MgCd2ZnS4 (space group Pmm2)
functional: DFT (PBEsol)
hole mass (harmonic mean over directions): 0.395 m_e
shear modulus (Hill average): 20.60 GPa
Young's modulus (Hill average): 55.80 GPa
Poisson's ratio (Hill average): 0.354
longitudinal speed of sound in a polycrystal: 4.749 km/s